| Formula | Space group | Functional | Result |
|---|---|---|---|
| KAgMgCl6 | C2 | r2SCAN+rVV10 | mean Bader effective charge QB of K 0.88 e; mean Bader effective charge QB of Ag 0.95 e; mean Bader effective charge QB of Mg 1.74 e; mean Bader effective charge QB of Cl -0.59 e |
| orthorhombic PbPtCa | Pnma, No. 62 | r2SCAN | mean Bader effective charge QB of Ca 1.42 e; mean Bader effective charge QB of Pt -1.43 e; mean Bader effective charge QB of Pb 0.01 e |
| orthorhombic GaZn2RhCa | Imm2, No. 44 | r2SCAN | mean Bader effective charge QB of Ca 1.39 e; mean Bader effective charge QB of Rh -0.86 e; mean Bader effective charge QB of Zn -0.12 e; mean Bader effective charge QB of Ga -0.29 e |
| Mg3RhIn3 | C2/m | r2SCAN | mean Bader effective charge QB of Mg 1.49 e; mean Bader effective charge QB of Rh -1.91 e; mean Bader effective charge QB of In -0.85 e |
| monoclinic Tl6I5Br | C2/m, No. 12 | r2SCAN+rVV10 | mean Bader effective charge QB of Tl 0.60 e; mean Bader effective charge QB of I -0.59 e; mean Bader effective charge QB of Br -0.67 e |
| triclinic IrRh5Ta4 | P-1, No. 2 | r2SCAN | mean Bader effective charge QB of Ta 1.34 e; mean Bader effective charge QB of Rh -0.82 e; mean Bader effective charge QB of Ir -1.24 e |
| monoclinic Sc4GeSe2S | P2/m, No. 10 | r2SCAN | mean Bader effective charge QB of Sc 1.62 e; mean Bader effective charge QB of Ge -1.96 e; mean Bader effective charge QB of Se -1.45 e; mean Bader effective charge QB of S -1.62 e |
| tetragonal Al4RhSc5 | P4/mmm, No. 123 | r2SCAN | mean Bader effective charge QB of Sc 1.36 e; mean Bader effective charge QB of Rh -1.88 e; mean Bader effective charge QB of Al -1.23 e |